DFT results

Compound & Symmetry & Case & Theory & Remark & Result \\
\hline
interstitial H in amorphous In2O3 (in cells of 150 atoms) & - & - & DFT-HSE06 & a learned potential made the glass; not checked against measurements; the RPA puts such levels lower in energy & standard deviation over sites of the transition level (+1/-1, counting only the hydride at -1) 0.19 eV \\
GaAs & F-43m & Cr on Ga's site at the Ga core of the Lomer edge dislocation, Burgers vector 1/2⟨110⟩, line along ⟨110⟩, glide plane (001), core structure: 5/7 ring, one defect per 16.0 Å of line & HSE06 on r²SCAN geometries & not checked against measurements; the crystal between the cell's cores is strongly sheared & most stable charge state (at the core, Fermi level 47% of the way up the gap) 0.00 e; most stable charge state (in the bulk, Fermi level 47% of the way up the gap) -1 e; transition level above the bulk valence band (+1/0, in the bulk) 0.09 eV; transition level above the bulk valence band (0/-1, in the bulk) 0.62 eV \\
clean Al(111) & - & band of the bend of CH bonded to two C (mixed with the C-C stretch of CH bonded to two C; bend of CH bonded to two C and Ru; the highest in wavenumber of 6 such; one mode per cell) at the reacting site after the step RuCp2 → Ru(C5H5)* + C5H5*, computational cell 1.1 nm² in area & r²SCAN+rVV10 & such values missed their lab check in r2SCAN+rVV10; the product may have lower forms & harmonic wavenumber 1435 cm-1; harmonic wavenumber with D in place of H 1305 cm-1 \\
Ru(Me-amd)(CO) adsorbed on Al/Ru-terminated RuAl(110) & - & Me-amd: N,N'-dimethylacetamidinate & r²SCAN+rVV10//rev-vdW-DF2 & the same calculation in rev-vdW-DF2 missed its lab check; the slab's lower magnetic state isn't used & formation energy (against Ru(s), CH4(g), NH3(g), H2O(g) and H2(g)) 5.36 eV \\
4H-SiC & - & platinum at an interstitial site, 4H polytype, charge 0, atom: C with 4 Si at 1.78 to 2.12 Å and 1 Pt at 2.02 Å, 2.0 Å from the defect & HSE06 ΔSCF on r²SCAN geometries & such values missed their lab check & core-level C 1s binding-energy shift (relative to the same site in the perfect crystal) 0.43 eV; core-level C 1s binding-energy shift (relative to the mean over C's sites in the perfect crystal) 0.40 eV \\
ordered Hf0.5Zr0.5O2 & Pc & gallium-for-hafnium substitution paired with a tungsten-for-hafnium substitution, polar orthorhombic phase, Hf and Zr in alternate (001) planes, charge -2, spin 3/2, about C1 symmetry, nucleus: Zr with 7 O at 2.04 to 2.25 Å, 3.43 Å from the atom with the most spin & PBEsol on HSE06 geometries & not checked against measurements; the sign means little, as η is near 1 & quadrupole coupling eQVzz/h of ⁹¹Zr -15.3 MHz \\
(010)-oriented 180° domain boundary in polar orthorhombic ZrO2, space group Pca2_1 & - & with the tetragonal pattern reversed and the polar layers in register, which is locally Pbca & r²SCAN+rVV10 & not checked against measurements & barrier for the whole wall to move one step (with oxygen staying in its cation tetrahedron) 487.0 mJ/m²; field that removes the barrier for the whole wall to move at 0 K (with oxygen staying in its cation tetrahedron) 26 MV/cm; change in polarization across the wall (with oxygen staying in its cation tetrahedron) 107.4 μC/cm²; expansion across the wall -3 pm \\
amorphous In-Zn oxide (In:Zn = 5:1) & - & O atom (bonded to 3 In; 3.48 Å from the defect) at interstitial H (charge +1; as a hydroxyl; nearest metals Zn at 2.4 Å, In at 2.7 Å, In at 2.8 Å, In at 3.0 Å and In at 3.5 Å) & DFT-r2SCAN & not checked against measurements; a learned potential made the glass; without the cell's charged background, about 0.2 eV higher per unit of positive charge; with the core hole its sign may differ & initial-state O 1s binding-energy shift (relative to its element's mean in the defect-free film) -0.72 eV; initial-state O 1s binding-energy shift (relative to the same atom without the defect) -0.32 eV \\
hydroxylated tetragonal SrTiO3(001), SrO-ended, with 3.3 OH that bridge two Sr and 3.3 lattice OH per nm² & - & band of the bend of OH bonded to two Sr (mixed with the Ti-O stretch of OH bonded to two Sr and Ti; skeletal bend at OH bonded to two Sr and Ti; 5 modes per cell), computational cell 1.2 nm² in area & DFT-PBEsol & not checked against measurements; the real surface's full reconstruction is left out & infrared intensity (per cell, field normal to the surface) 0.1 km/mol \\
W substituting for Ti in amorphous TiSi & - & site average & DFT-r2SCAN & not checked against measurements; a learned potential made the glass; only 2 sites gave a value; sites were chosen for an easy hop of the host's atom & binding energy to a neighbouring Ti vacancy (positive if they attract) -0.13 eV; activation energy of the vacancy hop relative to Ti's own (barrier difference less binding) 0.53 eV \\
a free-standing (101) film of 6 cation layers cut from anatase (I41/amd) TiO2 & - & 2×1 cell, bare, doped with 1 Al for Ti and 1 F for O per 39 Å² cell, dopants in the outermost cation layer & r²SCAN+rVV10 & not checked against measurements & solution energy (taking up corundum and HF and giving off rutile TiO2 and H2O) -0.622 eV per Al; change on doping in the vacuum-level step (face near the dopants minus far face) 0.09 eV \\
the reaction CH3OH* → CH3O* + H* on Mo(321) precovered with 2.4 (Cp) per nm² & - & 1.67 nm² cell & optB88-vdW//rev-vdW-DF2 & the same calculation in rev-vdW-DF2 missed its lab check on clean surfaces' barriers; the layer has a lower arrangement that the search missed; any barrier to entering the layer is left out & energy of the transition state relative to the gas-phase reactant -0.41 eV \\
amorphous mixed oxide of indium, gallium and zinc in the atomic proportions 4:1:1 & - & O atom (neighbours In at 2.04 Å (which has 5 O), In at 2.13 Å (5 O), In at 2.30 Å (6 O); 3.77 Å from the defect) at an O vacancy holding one H (charge 0; as H on metal; the missing O was bonded to 3 In; nearest metals Ga at 2.0 Å, In at 2.3 Å, In at 2.3 Å, In at 2.6 Å and In at 3.7 Å) & HSE06 on r²SCAN geometries & not checked against measurements; a learned potential made the glass; the structure isn't a minimum in HSE06; it may ionize in a larger cell; this form is never the stable one in HSE06 & isotropic ¹⁷O hyperfine coupling -54.1 MHz; principal ¹⁷O hyperfine value (smallest in size) -39.3 MHz; principal ¹⁷O hyperfine value (middle in size) -40.3 MHz; principal ¹⁷O hyperfine value (largest in size) -82.7 MHz \\
cubic IrAl & Pm-3m & bismuth-for-aluminum substitution & RPBE on r²SCAN geometries & not checked against measurements & solution energy (against bulk Bi and bulk Al) 6.21 eV \\
amorphous mixed oxide of indium, gallium and zinc in the atomic proportions 1:2:1 & - & Ga atom (bonded to 4 O; 3.99 Å from the defect) at an O vacancy holding one H (charge +1; as H on metal; the missing O was bonded to 1 In, 1 Ga and 1 Zn; nearest metals Zn at 2.0 Å, Ga at 2.0 Å, In at 2.9 Å, Ga at 3.1 Å and Ga at 3.2 Å) & DFT-r2SCAN & not checked against measurements; a learned potential made the glass; without the cell's charged background, about 0.2 eV higher per unit of positive charge; with the core hole its sign may differ & initial-state Ga 1s binding-energy shift (relative to its element's mean in the defect-free film) 0.47 eV; initial-state Ga 1s binding-energy shift (relative to the same atom without the defect) 0.10 eV \\
breakup of surface-bound CCHC into adsorbed CHC and a C adatom on the (211) face of iridium already carrying 5.5 oxygen atoms per square nanometer & - & slab area 1.09 × 10⁻¹⁴ cm² per cell & harmonic transition-state theory on RPBE//rev-vdW-DF2 & - & log10 of the forward rate constant in s⁻¹ (200 °C) -3.6; log10 of the forward rate constant in s⁻¹ (300 °C) -0.7; log10 of the forward rate constant in s⁻¹ (400 °C) 1.3; log10 of the backward rate constant in s⁻¹ (300 °C, per site at unit coverages) -5.7 \\
amorphous mixed oxide of indium, gallium and zinc in the atomic proportions 4:2:3 & - & O atom (bonded to 3 In and 1 Zn; 3.39 Å from the defect) at an O vacancy with one H 3.5 Å away (charge -1; as H on metal; the missing O was bonded to 3 In and 1 Zn; the metals nearest to the vacant site are In at 1.9 Å, In at 2.2 Å, In at 2.2 Å, In at 2.4 Å and Zn at 2.9 Å) & DFT-r2SCAN & such values missed their lab check; a learned potential made the glass; it may ionize in a larger cell; metals trap two of the electrons, and in HSE06 such forms are almost never as stable as charge +1 & quadrupole coupling C_Q of ¹⁷O 0.78 MHz; field-gradient asymmetry η 0.36 \\
amorphous Ga-Zn oxide (Ga:Zn = 2:1) & - & Ga atom (bonded to 4 O; 2.33 Å from the defect) at interstitial H (charge +1; as a hydroxyl; nearest metals Ga at 2.3 Å, Ga at 2.4 Å, Ga at 2.6 Å, Zn at 2.6 Å and Zn at 3.0 Å) & LAK on r²SCAN geometries & such values missed their lab check; a learned potential made the glass & quadrupole coupling C_Q of ⁷¹Ga 14.4 MHz \\
reaction Al(N(CH3)2)(Me-amd)* → Al(Me-amd)* + N(CH3)2* on Al-terminated NiAl(100) & - & Me-amd: N,N'-dimethylacetamidinate & RPBE//rev-vdW-DF2 & this method puts whole depositions too far uphill & reaction energy (each species adsorbed separately) -0.31 eV \\
SnO2 in non-crystalline form & - & reaction Sn-O + H2O → Sn-OH + H-O of one molecule with one Sn-O bond, one typical bond, r = 2.05 Å, θ(Sn–O–Sn) = 102°/130° to it, nearest neighbors of attacked Sn: 6 O, of leaving O: 3 Sn & r²SCAN+rVV10 & a learned potential made the glass; other bonds change too; the attacked bond doesn't fully break; includes a lasting rearrangement of the glass & zero-point correction to the transition-state energy (relative to the free gas and the empty glass) 0.07 eV; zero-point correction to the reaction energy (from the free gas and the empty glass) 0.14 eV \\
S-modified Cu(111) (4.6 S nm⁻² added to the bare surface) & - & recoil ejection of S from the surface, outermost S atom with 3 S-Cu bonds to the surface, 4.938 eV recoil along the outward surface normal, 0.66 nm² cell, 0 K, single trajectory & r²SCAN molecular dynamics & - & force pulling the S back (at 9.9 fs) 3.42 eV/Å; force pulling the S back (at 22.65 fs) 3.25 eV/Å; force pulling the S back (at 41.25 fs) 1.45 eV/Å; force pulling the S back (at 66.42 fs) 0.83 eV/Å; force pulling the S back (at 108.89 fs) 0.31 eV/Å \\
zinc-blende ZnS & F-43m & Sn on Zn's site, in its lowest form at each charge & DD-r²SCAN & not checked against measurements & isotropic principal value of the elastic dipole (positive if it expands the crystal) (charge 0) 11.0 eV \\
Si & - & substitutional gold paired with substitutional antimony, charge -1, spin 1/2, about Cs symmetry, nucleus: Si with 4 Si at 2.34 to 2.36 Å, 5.82 Å from the atom with the most spin, mean of 2 alike & DD-PBE0 on HSE06 geometries & - & net spin on the atom (in its Voronoi cell) 0.015 electrons \\
non-crystalline In-Zn oxide of metal composition In:Zn = 1:2 & - & O atom (bonded to 4 Zn; to 1 In and 4 Zn without the defect; 2.50 Å from the defect) at an O vacancy (charge +2; the missing O was bonded to 3 Zn; nearest metals Zn at 2.1 Å, Zn at 2.2 Å, Zn at 2.8 Å, Zn at 2.8 Å and Zn at 3.2 Å) & DFT-r2SCAN & not checked against measurements; a learned potential made the glass; without the cell's charged background, about 0.2 eV higher per unit of positive charge; with the core hole its sign may differ & initial-state O 1s binding-energy shift (relative to its element's mean in the defect-free film) 0.31 eV; initial-state O 1s binding-energy shift (relative to the same atom without the defect) 0.33 eV \\
elementary step Zn(Me-amd)* → Zn* + Me-amd* on the Co(0001) surface & - & Me-amd: N,N'-dimethylacetamidinate & harmonic transition-state theory on rev-vdW-DF2 & this method missed its lab check on barriers; the saddle has no imaginary mode on a rigid slab & log10 of the forward rate constant in s⁻¹ (200 °C) 11.5; log10 of the forward rate constant in s⁻¹ (300 °C) 11.5; log10 of the forward rate constant in s⁻¹ (400 °C) 11.5; log10 of the backward rate constant in s⁻¹ (300 °C, per site at unit coverages) 7.3 \\
beta-Si3N4 & - & carbon-for-silicon substitution paired with a germanium-for-silicon substitution, charge +1, spin 1/2, about C1 symmetry, nucleus: Ge with 4 N at 1.80 to 1.90 Å, part of the defect, 3.34 Å from the atom with the most spin & PBEsol on HSE06 geometries & - & quadrupole coupling eQVzz/h of ⁷³Ge -24.3 MHz; net spin on the atom (in its Voronoi cell) 0.000 electrons \\
vacant oxygen site near the boundary between the Al2O3 overlayer and arsenic-terminated In0.5Ga0.5As(001) & - & located 1.8 Å into the amorphous Al2O3 film from interface 1, the upper As-terminated (001) In0.5Ga0.5As surface, bonded to 4 Al atoms & DFT-HSE06 & one site in one model; one charge is only metastable; the glass itself may hold the carrier; this method missed its lab check; includes rebonding & vertical level above valence band of In0.5Ga0.5As (charge -1 to 0) -0.15 eV; relaxation energy after the vertical transition (charge -1 to 0) 1.38 eV; mass-weighted displacement ΔQ between the charge states (0/-1) 9.1 amu^½ Å \\
cubic CdTe & F-43m & Cu_i at the Cd core of the interstitial Frank partial dislocation, 1/3⟨111⟩ partial dislocation, line along ⟨110⟩, fault in the (111) plane, core configuration of lowest energy found, periodic images of the defect 18.5 Å apart along the line & DFT-r2SCAN & this method missed its lab check in Si; includes the potential of a charged line, which depends on the cell & binding energy to the dislocation (positive if they attract, charge +1) 0.72 eV \\
GaAlAs2 (P-4m2) with a substitutional Si concentration of 6.8×10²⁰/cm³ (6.25% of Al lattice sites) & - & long-range-ordered alloy, regularly spaced neutral dopants, constrained to the pristine r2SCAN cell, no SO coupling & DFT-r2SCAN & not checked against measurements & Fermi level above the conduction band edge (undoped host with as many electrons in rigid bands) 0.440 eV; density of states at the Fermi level (undoped host with as many electrons in rigid bands) 5e+21 per eV per cm³ \\
hydroxylated α-Al2O3(0001), with 15.3 bridging OH per nm² & - & reaction O-BCl2* + H2O → O-BCl(OH)* + HCl (co-reactant's ligand exchange; following O-H* + BCl3 → O-BCl2* + HCl; the grafted B is bonded to one O of the surface), 1.37 nm² cell & transition-state theory on RPBE//r²SCAN+rVV10 & r2SCAN+rVV10 missed its lab check on barriers; a lower path may exist & log10 of the rate constant of crossing the barrier in s⁻¹ (from the adsorbed state, 300 °C) 6.0 \\
O vacancy near the SiO2/polar-Al0.25Ga0.75N interfaces & - & 3.0 Å into the amorphous SiO2 from interface 1, the metal face, (0001), of Al0.25Ga0.75N against SiO2, total charge 0, reaction: Si-Si + a free H atom → Si• + H-Si, or a bridge of H & r²SCAN+rVV10 & one path at one site in one model; not checked against measurements & forward barrier 0.17 eV; reverse barrier 0.83 eV; reaction energy (final less initial state) -0.66 eV \\
an Al vacancy with added 2 H near the interface of amorphous Al2O3 on amorphous InGaZnO4 & - & 1.8 Å into the amorphous Al2O3 from interface 1 & DFT-r2SCAN & one site in one model; includes a wider rearrangement of the stack; not checked against measurements & binding energy (positive if bound) relative to 2 free H atoms (Fermi level at mid-gap of amorphous InGaZnO4) 9.62 eV; binding energy (positive if bound) relative to 2 free H atoms (Fermi level at the CBM of amorphous InGaZnO4) 8.11 eV \\